First-principles data

crystal & symmetry & functional & volumetric mass density [g/cc] & decomposition energy ΔE$_d$ (compound minus competing phases) [meV/atom] & cohesive energy (E$_{coh}$) [eV per atom] \\
\hline
tetragonal BiAcO$_2$Te & I4mm, tetragonal & r2SCAN+rVV10 & 8.96 & 40 & 5.06 \\
SrSc2Po4 & P2/c & r2SCAN+rVV10 & 6.73 & 29 & 4.15 \\